Simulation summary

CsCuCl3 in I4/mmm by r²SCAN+rVV10 => magnetic moment 0.00 μB/atom
Mn$_{5}$CrO$_{8}$ in #12 by r²SCAN+U (remark: the magnetic order is undecided) => magnetic moment 0.00 μB/atom
LiPd$_{2}$Cd in #225 by r²SCAN => magnetic moment 0.00 μB/atom
double perovskite Cs$_{2}$BiInCl$_{6}$ by r²SCAN => magnetic moment 0.00 μB/atom
hexagonal BaTiS$_{3}$ in #194 by r²SCAN => magnetic moment 0.00 μB/atom
GdY2H4 in P3m1 by r²SCAN => magnetic moment 1.19 μB/atom
FeGa$_{3}$ in #136 by r²SCAN => magnetic moment 0.00 μB/atom
Li$_{3}$NiFeO$_{5}$ in #5 by r²SCAN (remark: the magnetic order is undecided) => magnetic moment 0.00 μB/atom
NaLaOS in P4/nmm by r²SCANh => magnetic moment 0.00 μB/atom
LaPI in #14 by r²SCAN+rVV10 => magnetic moment 0.00 μB/atom
SrCaPb in #62 by r²SCAN => magnetic moment 0.00 μB/atom
Ti$_{3}$In in #221 by PBE => magnetic moment 0.00 μB/atom
RbY$_{2}$F$_{7}$ in #227 by PBE => magnetic moment 0.00 μB/atom
Rh$_{8}$Pd$_{4}$Te$_{5}$ in #87 by r²SCAN => magnetic moment 0.00 μB/atom
TlYO$_{2}$Br$_{2}$ in #11 by vdW-DF3-opt2 => magnetic moment 0.00 μB/atom
Al2 Ce1 Ru2 in P-3m1, trigonal by r²SCAN => magnetic moment 0.00 μB/atom
TlHfF$_{5}$ in #63 by r²SCAN => magnetic moment 0.00 μB/atom
KLaCo$_{4}$As$_{4}$ in #123 by r²SCAN (remark: the magnetic order is undecided) => magnetic moment 0.00 μB/atom
TlHgCl3 in Pnma by r²SCAN => magnetic moment 0.00 μB/atom
ordered In$_{0.5}$Al$_{0.5}$F$_{3}$ in #148 by r²SCAN => magnetic moment 0.00 μB/atom
NaAuTaTe$_{3}$ in #11 by r²SCAN => magnetic moment 0.00 μB/atom
CrVO4 in I41md by r²SCAN+U => magnetic moment 0.50 μB/atom
Ge2As4Te3 in P-3m1 by r²SCAN+D4 => magnetic moment 0.00 μB/atom
GdPtCu$_{4}$ in #216 by PBE => magnetic moment 1.22 μB/atom
KCr$_{2}$F$_{7}$ in #74 by r²SCAN+U => magnetic moment 0.00 μB/atom
LiOH·3H$_{2}$O in #1 by r²SCAN+D4 => magnetic moment 0.00 μB/atom
Fe$_{4}$CoNi$_{3}$ in #123 by r²SCAN => magnetic moment 1.94 μB/atom
Mn$_{4}$FeIr$_{3}$N in #123 by r²SCAN => magnetic moment 0.34 μB/atom
KOsF$_{6}$ in #148 by PBE => magnetic moment 0.00 μB/atom
ZrNi$_{3}$ in #221 by PBE => magnetic moment 0.00 μB/atom
Ti$_{2}$NiAs in #160 by PBE => magnetic moment 0.00 μB/atom
NbIrSi in #216 by r²SCAN => magnetic moment 0.00 μB/atom